Computed values

We ran HSE06 on r2SCAN geometries on Si3Ge (space group P-4m2) in which Ga replaces 2.08% of the Si atoms (7.5×10²⁰ cm⁻³) (ordered alloy, periodic array of neutral dopants, site beside 2 Si and 2 Ge, at the undoped r2SCAN lattice, site symmetry mm2, no spin-orbit coupling) (remark: not checked against measurements; another form is close in energy, and other methods may prefer it) and found that its energy of the conduction valley at 0.33 of the way from Γ to Z relative to the band edge (undoped host) is 0.179 eV and its change on doping in the energy of the conduction valley at 0.33 of the way from Γ to Z relative to the band edge is -0.001 eV.
We ran TASK on r2SCAN geometries on Si3Ge (space group P-4m2) in which Ga replaces 3.12% of the Ge atoms (3.8×10²⁰ cm⁻³) (ordered alloy, periodic array of neutral dopants, at the undoped r2SCAN lattice, no spin-orbit coupling) (remark: not checked against measurements) and found that its energy of the conduction valley at 0.33 of the way from Γ to Z relative to the band edge (undoped host) is 0.254 eV and its change on doping in the energy of the conduction valley at 0.33 of the way from Γ to Z relative to the band edge is -0.007 eV.
When Si3Ge (space group P-4m2) in which Al replaces 6.25% of the Ge atoms (7.5×10²⁰ cm⁻³) (ordered alloy, periodic array of neutral dopants, at the undoped r2SCAN lattice, no spin-orbit coupling) is calculated with TASK on r2SCAN geometries (remark: not checked against measurements), the energy of the conduction valley at 0.33 of the way from Γ to Z relative to the band edge (undoped host) is 0.254 eV and the change on doping in the energy of the conduction valley at 0.33 of the way from Γ to Z relative to the band edge is -0.030 eV.
When B-doped Si3Ge (P-4m2, 1.5×10²¹ cm⁻³, 4.17% of Si sites substituted) (ordered alloy, periodic array of neutral dopants, site beside 4 Si, at the undoped r2SCAN lattice, site symmetry -42m, no spin-orbit coupling) is calculated with r²SCAN (remark: not checked against measurements; another form is close in energy, and other methods may prefer it), the energy of the conduction valley at 0.33 of the way from Γ to Z relative to the band edge (undoped host) is 0.189 eV and the change on doping in the energy of the conduction valley at 0.33 of the way from Γ to Z relative to the band edge is 0.076 eV.
We ran HSE06 on r2SCAN geometries on Si3Ge (space group P-4m2) in which In replaces 2.08% of the Si atoms (7.5×10²⁰ cm⁻³) (ordered alloy, periodic array of neutral dopants, site beside 2 Si and 2 Ge, at the undoped r2SCAN lattice, site symmetry mm2, no spin-orbit coupling) (remark: not checked against measurements; another form is close in energy, and other methods may prefer it) and found that its energy of the conduction valley at 0.33 of the way from Γ to Z relative to the band edge (undoped host) is 0.179 eV and its change on doping in the energy of the conduction valley at 0.33 of the way from Γ to Z relative to the band edge is 0.008 eV.
When Si3Ge (space group P-4m2) in which C replaces 2.08% of the Ge atoms (2.5×10²⁰ cm⁻³) (ordered alloy, periodic array of neutral dopants, at the undoped r2SCAN lattice, no spin-orbit coupling) is calculated with r²SCAN (remark: not checked against measurements), the energy of the conduction valley at 0.33 of the way from Γ to Z relative to the band edge (undoped host) is 0.189 eV and the change on doping in the energy of the conduction valley at 0.33 of the way from Γ to Z relative to the band edge is -0.019 eV.
We ran LAK on r2SCAN geometries on Bi-doped Si3Ge (P-4m2, 1.5×10²¹ cm⁻³, 12.5% of Ge sites substituted) (ordered alloy, periodic array of neutral dopants, at the undoped r2SCAN lattice, no spin-orbit coupling) (remark: not checked against measurements) and found that its energy of the conduction valley at 0.33 of the way from Γ to Z relative to the band edge (undoped host) is 0.156 eV and its change on doping in the energy of the conduction valley at 0.33 of the way from Γ to Z relative to the band edge is 0.218 eV.
We ran HSE06 on r2SCAN geometries on Sb-doped Si3Ge (P-4m2, 1.5×10²¹ cm⁻³, 4.17% of Si sites substituted) (ordered alloy, periodic array of neutral dopants, site beside 2 Si and 2 Ge, at the undoped r2SCAN lattice, site symmetry mm2, no spin-orbit coupling) (remark: not checked against measurements; another form is close in energy, and other methods may prefer it) and found that its energy of the conduction valley at 0.33 of the way from Γ to Z relative to the band edge (undoped host) is 0.180 eV and its change on doping in the energy of the conduction valley at 0.33 of the way from Γ to Z relative to the band edge is -0.005 eV.
When Si3Ge (P-4m2) with Al on 0.694% of the Si sites (2.5×10²⁰ cm⁻³) (ordered alloy, periodic array of neutral dopants, site beside 2 Si and 2 Ge, at the undoped r2SCAN lattice, site symmetry mm2, no spin-orbit coupling) is calculated with r²SCAN (remark: not checked against measurements; another form is close in energy, and other methods may prefer it), the energy of the conduction valley at 0.33 of the way from Γ to Z relative to the band edge (undoped host) is 0.189 eV and the change on doping in the energy of the conduction valley at 0.33 of the way from Γ to Z relative to the band edge is -0.002 eV.
When Si3Ge (P-4m2) with B on 6.25% of the Ge sites (7.5×10²⁰ cm⁻³) (ordered alloy, periodic array of neutral dopants, at the undoped r2SCAN lattice, no spin-orbit coupling) is calculated with r²SCAN (remark: not checked against measurements), the energy of the conduction valley at 0.33 of the way from Γ to Z relative to the band edge (undoped host) is 0.189 eV and the change on doping in the energy of the conduction valley at 0.33 of the way from Γ to Z relative to the band edge is -0.024 eV.
When N-doped Si3Ge (P-4m2, 1.5×10²¹ cm⁻³, 4.17% of Si sites substituted) (ordered alloy, periodic array of neutral dopants, site beside 4 Si, at the undoped r2SCAN lattice, site symmetry m, no spin-orbit coupling) is calculated with HSE06 on r2SCAN geometries (remark: not checked against measurements; another form is close in energy, and other methods may prefer it), the energy of the conduction valley at 0.33 of the way from Γ to Z relative to the band edge (undoped host) is 0.180 eV and the change on doping in the energy of the conduction valley at 0.33 of the way from Γ to Z relative to the band edge is -0.015 eV.
When Si3Ge (space group P-4m2) in which As replaces 0.694% of the Si atoms (2.5×10²⁰ cm⁻³) (ordered alloy, periodic array of neutral dopants, site beside 2 Si and 2 Ge, at the undoped r2SCAN lattice, site symmetry mm2, no spin-orbit coupling) is calculated with r²SCAN (remark: not checked against measurements; another form is close in energy, and other methods may prefer it), the energy of the conduction valley at 0.33 of the way from Γ to Z relative to the band edge (undoped host) is 0.189 eV and the change on doping in the energy of the conduction valley at 0.33 of the way from Γ to Z relative to the band edge is -0.012 eV.